Calculated properties

Calculations on tetragonal Ag4 Ga4 Mg5 (I4/m) with r²SCAN yield a volume of 18.9 Å³/atom.

With r²SCAN, we obtain for rhombohedral Al7 Cu2 Mg3 (R-3m) a volume of 17.1 Å³/atom.

With r²SCAN+rVV10, we obtain for SrPdBi (P-6m2) a volume of 27.4 Å³/atom.

With r²SCAN+rVV10, we obtain for tetragonal Au2 Bi1 Y2 (P4/mbm) a volume of 24.1 Å³/atom.

With r²SCAN, we obtain for Ru(Se2O5)(SeO4) (Cc) a volume of 15.1 Å³/atom.

With r²SCAN, we obtain for tetragonal Pd9 Pt1 Sn2 (P4/mmm) a volume of 15.7 Å³/atom.

With r²SCAN, we obtain for cubic Ag3 O12 Pd4 Sr1 (Im-3) a volume of 11.4 Å³/atom.

With r²SCAN+rVV10, we obtain for monoclinic ordered PdTe1.5Se0.5 (C2/m) a volume of 25.4 Å³/atom.

With r²SCAN, we obtain for monoclinic Au6 Mg1 Mn1 (C2/m) a volume of 17.1 Å³/atom.

Calculations on rhombohedral Mg8 Mn3 O11 (R-3m) with r²SCAN+U yield a volume of 9.8 Å³/atom.

Calculations on monoclinic F6 Np1 Rb3 (P2_1/c) with r²SCAN+U yield a volume of 22.1 Å³/atom.

Calculations on cubic N1 O1 Si2 Sr6 (Fm-3m) with r²SCAN+rVV10 yield a volume of 26.0 Å³/atom.